Calculated properties

Crystal	Symmetry	System	Theory	Remark	Result
hydroxylated α-Al2O3(0001) termination with 15.3 μ-OH/nm²	-	surface O atom (bonded to H and 2 Al, and to Zr of the adsorbate; level with the adsorbate-free surface's top heavy atom) beside the adsorbed product of the step O-H* + O-Zr(NMe2)3* → (O)2Zr(NMe2)2* + HNMe2 (earlier: Zr(NMe2)4 binds at O-H and loses NMe2 as HNMe2), at a coverage of 0.73/nm²	r2SCAN+rVV10	the product may have lower forms	bonded O–H distance 0.97 angstrom; distance from O to its nearest bonded Al neighbour 1.87 angstrom; max. O-Al bond distance 2.00 angstrom; substrate–adsorbate bond distance d(O–Zr) 2.34 angstrom
Zr5Sb3Se	P6_3/mcm, hexagonal	structure optimized with r2SCAN	r2SCAN + Boltzmann transport with a constant mean free path	not checked against measurements	relative resistivity change in a transverse magnetic field (orbital effect, averaged over three axes, B times mean free path of 100 T nm) 4.9 %; relative resistivity change in a transverse magnetic field (orbital effect, averaged over three axes, B times mean free path of 1000 T nm) 90 %; orbital Δρ/ρ (B ∥ I, three-axis average, Bℓ = 100 T nm) 2.6 %; orbital Δρ/ρ (B ∥ I, three-axis average, Bℓ = 1000 T nm) 33 %
pristine Cu(111)	-	tricarbonyl(trimethylenemethane)ruthenium adsorbed on a full inhibitor layer of 1-octanethiol (bound by OctSH → C8H17S* + ½ H2; 6.1 per nm²), supercell area of 1.48 nm²	r2SCAN+rVV10	-	d(O_mol···H_inh), shortest 2.66 angstrom; Δz of the precursor's Ru from the undisturbed layer's top heavy atom, positive above it 4.0 angstrom; Q_Bader(adsorbate) -0.01 e
amorphous In-Ga-Zn oxide (In:Ga:Zn = 1:3:2)	-	In atom (with a share of the trapped electrons; neighbours O at 2.25, 2.30, 2.35, 2.56 and 2.64 Å; nearest metal Zn at 2.84 Å; 3.27 Å from the defect) at interstitial H (charge -1; as a hydroxyl; nearest metals Ga at 2.3 Å, Zn at 2.6 Å, Ga at 2.7 Å, Zn at 2.9 Å and Zn at 3.3 Å)	DFT-r2SCAN	such values missed their lab check, which had only other elements; a learned potential made the glass; metals trap two of the electrons, and in HSE06 such forms are almost never as stable as charge +1	C_Q(¹¹⁵In) -214 MHz; electric field gradient asymmetry parameter 0.44
interstitial H in loosely packed, low-density amorphous InGaZnO4 (4.75 g/cm³)	-	sample #3, 168 atoms	HSE06 (relaxed in HSE06) + transition-state theory with r2SCAN prefactors	a learned potential made the glass; the activation energy is too high, to judge by measurements	Ea from an Arrhenius fit of the defect diffusivity over 100–400 °C, charge state +1 1.62 eV; common logarithm of the pre-exponential diffusion constant D₀ in cm² s⁻¹, charge state +1, 100 to 400 °C -1.4
wurtzite Al0.75Sc0.25N with B on 8.33% of the cation sites	-	(0001) film at +3% biaxial strain, one quasi-random Al32Sc12B4N48 cell, single domain	DFT-r2SCAN	the same calculation in r2SCAN+rVV10 missed its lab check	out-of-plane d33,f of a substrate-clamped film 16.95 pm/V
Fe in place of Ti paired with a vacancy of O at the head-to-tail 90° domain wall on (101) in tetragonal PbTiO3	-	charge +1, defect at (0.5, 0.5, 0.5) and (0.5, 0.5, 0) of the non-polar parent's cell, one defect per 89 Å² of wall	r2SCAN+rVV10	not checked against measurements; a lower bound	intrinsic domain-wall motion barrier (no defect) for the same wall area 0.043 eV
monoclinic hafnium(IV) oxide	P2_1/c, monoclinic	B interstitial, net magnetization 0 μB (q = +1), 1 μB (q = 0)	DFT-r2SCAN	one charge is never the lowest (negative U); such values missed their lab check	structural relaxation energy of the q = +1 state from the atomic positions of the q = 0 state 1.34 eV; SHR in charge state +1, from the geometry of charge state 0 32; effective vibrational energy ħΩ of the charge +1 state along the +1/0 configuration coordinate 37 meV; effective vibrational energy ħΩ of the charge 0 state along the +1/0 configuration coordinate 34 meV
Pd adatom on a free-standing InSe monolayer containing a single top-layer Se vacancy	-	-	rev-vdW-DF2 on r2SCAN+rVV10 geometries	the same calculation in r2SCAN+rVV10 missed its lab check	binding energy at the global-minimum site with respect to the free atom, positive if bound 4.72 eV; ΔETS for atom permeation, referenced to the gas-phase atom -2.65 eV
polar orthorhombic (Pca21) ZrO2 with Mg on 3.12% of the cation sites and compensating vacancies on 1.56% of the O sites	-	(001) film at +2% biaxial strain, one quasi-random Zr31MgO63 cell	HSE06 on r2SCAN+rVV10 geometries	not checked against measurements	theoretical VBM–CBM gap (counting any defect levels) 5.12 eV
rhodium–iridium neutral-atom pair in isolation	-	lowest-energy state found, zero impact parameter, as a function of c.m. collision energy	scalar-relativistic CCSD(T)	not checked against measurements; lacks spin-orbit coupling, which matters here	distance of closest approach at 1 eV 1.793 angstrom; distance of closest approach at 3 eV 1.726 angstrom; distance of closest approach at 10 eV 1.593 angstrom; distance of closest approach at 30 eV 1.409 angstrom; distance of closest approach at 100 eV 1.178 angstrom
gas-phase ion-pair dissociation e⁻ + CHFClBr → CHClBr⁺ + F⁻ + e⁻	-	-	ωB97M-V//ωB97X-D3(BJ)	not checked against measurements	thermodynamic threshold (T = 0 K) 9.43 eV